DFT results

the reaction Mo(CH2CHCH2)(Cp)* → Mo(CH2CHCH2)* + (Cp)* on Mo(321) was studied in optB88-vdW//rev-vdW-DF2 (remark: the same calculation in rev-vdW-DF2 missed its lab check; the barrier may be too low, as DFT didn't follow the whole path; the barrier may be far too high, as the path may not begin at the reactant's lowest pose), where its forward barrier Ea,fwd, referenced to the adsorbed reactant equals 0.78 eV.
the reaction Ti(N(CH3)2)* → Ti* + N(CH3)2* on Si-terminated C54-TiSi2(111) was studied in rev-vdW-DF2 (remark: this method missed its lab check; the saddle has no imaginary mode on a rigid slab; the surface itself rearranges), where its forward barrier Ea,fwd, referenced to the adsorbed reactant equals 1.19 eV.
the surface reaction NCCN_ads → CCN_ads + N_ads on single-crystal Ir(111) was studied in RPBE//rev-vdW-DF2, where its forward barrier Ea,fwd, referenced to the adsorbed reactant equals 0.90 eV.
MoO(NH3)Cl3* → MoO(NH2)Cl3* + H* on the Mo/N-terminated β-Mo2N(001) surface was studied in optB88-vdW//rev-vdW-DF2 (remark: the same calculation in rev-vdW-DF2 missed its lab check), where its forward barrier Ea,fwd, referenced to the adsorbed reactant equals 1.42 eV.
Within optB88-vdW//rev-vdW-DF2, the reaction Al(Me-amd)(C2H5)* → Al(Me-amd)* + C2H5* on Al-terminated RuAl(100) (Me-amd: N,N'-dimethylacetamidinate) (remark: the same calculation in rev-vdW-DF2 missed its lab check) is found to have a forward barrier Ea,fwd, referenced to the adsorbed reactant of 1.28 eV.
Within optB88-vdW//rev-vdW-DF2, the reaction SiHCl(a) → SiCl(a) + H(a) on δ-Ni2Si(100), Ni termination, b < a < c axis convention (remark: the same calculation in rev-vdW-DF2 missed its lab check) is found to have a forward barrier Ea,fwd, referenced to the adsorbed reactant of 0.28 eV.
the reaction CH2CH* → CH2C* + H* on Al/Co-terminated CoAl(110) was studied in RPBE//rev-vdW-DF2, where its forward barrier Ea,fwd, referenced to the adsorbed reactant equals 0.45 eV.
Within optB88-vdW//rev-vdW-DF2, the surface reaction Cu(C2H5)_ads → Cu(C2H4)_ads + H_ads on single-crystal Cu(111) (remark: the same calculation in rev-vdW-DF2 missed its lab check; the barrier may be too low, as DFT didn't follow the whole path) is found to have a forward barrier Ea,fwd, referenced to the adsorbed reactant of 0.89 eV.
Within rev-vdW-DF2, the reaction MoOCl3* → MoCl3* + O* on Si-terminated hexagonal MoSi2(10-11) (remark: this method missed its lab check; the surface itself rearranges) is found to have a forward barrier Ea,fwd, referenced to the adsorbed reactant of 0.80 eV and a transition-state level on the energy profile, with the gas-phase reactant as zero of -2.35 eV.
the surface step Ru(PF3)3(ads) → Ru(PF3)2(ads) + PF3(ads) on CsCl-structured RuSi(110) with mixed Ru/Si termination was studied in optB88-vdW//rev-vdW-DF2 (remark: the same calculation in rev-vdW-DF2 missed its lab check), where its forward barrier Ea,fwd, referenced to the adsorbed reactant equals 0.87 eV.
the reaction CH4(a) → CH3(a) + H(a) on PtSi(011), Si termination, b < a < c axis convention was studied in r²SCAN+rVV10//rev-vdW-DF2 (remark: the same calculation in rev-vdW-DF2 missed its lab check), where its forward barrier Ea,fwd, referenced to the adsorbed reactant equals 1.14 eV and its transition-state level on the energy profile, with the gas-phase reactant as zero equals 0.98 eV.
cyclo[C(CHCH3)CCHCHCH]* → cyclo[C(CCH3)CCHCHCH]* + H* on Ni/Si-terminated NiSi(111) was studied in RPBE//rev-vdW-DF2, where its forward barrier Ea,fwd, referenced to the adsorbed reactant equals 1.03 eV.
Within rev-vdW-DF2, the surface reaction CH3OH_ads → CH2OH_ads + H_ads on single-crystal Ru(10-15) (remark: this method missed its lab check) is found to have a forward barrier Ea,fwd, referenced to the adsorbed reactant of 0.41 eV and a transition-state level on the energy profile, with the gas-phase reactant as zero of -0.61 eV.
Within rev-vdW-DF2, the dissociation of adsorbed Ta(HBr)(NH2)Br2 to adsorbed Ta(NH2)Br2 and HBr on N-terminated ε-TaN(10-11) (remark: this method missed its lab check; only an estimate, as no saddle converged; the top lies below the separated reactants or products) is found to have a forward barrier Ea,fwd, referenced to the adsorbed reactant of -0.06 eV.
Within optB88-vdW//rev-vdW-DF2, the reaction Ta(N(CH3)2)2* → Ta(N(CH3)2)* + N(CH3)2* on Si-terminated TaSi2(10-12) (remark: the same calculation in rev-vdW-DF2 missed its lab check) is found to have a forward barrier Ea,fwd, referenced to the adsorbed reactant of 0.59 eV.
decomposition of adsorbed W(C2H4)F5 to adsorbed WF5 and adsorbed C2H4 on the W(110) surface was studied in rev-vdW-DF2 (remark: this method missed its lab check; a bond is so stretched that an adsorbate may be little more than its pieces; the saddle is mainly another motion than the bond's breaking), where its forward barrier Ea,fwd, referenced to the adsorbed reactant equals 0.16 eV.